Computed values

Q: What does r2SCAN+rVV10 give for tetragonal AlLiSiS₄ [I4̄, no. 82]?
A: The volume is 20.9 Å³ per atom.

Task: estimate the DFT-HSE06 result for K10Zn4Ge4Se3S14 [Imm2].
Answer: volume 27.9 Å³ per atom

Q: What does DFT-PBEsol give for La2Si2N4S [P21]?
A: The volume is 15.1 Å³ per atom.

Task: estimate the r2SCAN+rVV10 result for orthorhombic Zn₂La₅O₂ [Ima2, no. 46].
Answer: volume 26.0 Å³ per atom

Task: estimate the DFT-r2SCAN result for tetragonal Au₅Ag₂Pd₅ [P4̄m2, no. 115].
Answer: volume 16.3 Å³ per atom

Q: What does DFT-r2SCAN give for monoclinic BaSiP₂O₈ [C2/m, no. 12]?
A: The volume is 12.5 Å³ per atom.

Task: estimate the HSEsol result for cubic AcAs [Fm3̄m, no. 225].
Answer: volume 32.4 Å³ per atom

Task: estimate the DFT-r2SCAN result for triclinic Fe₃Mg₂GeSi₂N₈ [P1, no. 1].
Answer: volume 11.1 Å³ per atom

Q: What does r2SCAN+D4 give for AgSiTe3 [P-31m]?
A: The volume is 27.4 Å³ per atom.

Task: estimate the DFT-HSE06 result for orthorhombic CdCu₂BS₃Br [Pmn2₁, no. 31].
Answer: volume 19.3 Å³ per atom

Task: estimate the DFT-r2SCAN result for In3SnO6 [Ia-3].
Answer: volume 13.4 Å³ per atom

Task: estimate the r2SCAN+rVV10 result for monoclinic BiMg₂KSe [P2/m, no. 10].
Answer: volume 30.4 Å³ per atom